Computed values

[r2SCAN+U] (0001) Zn2NiSeO6 surface (space group #146): surface formation energy = 0.6 J/m2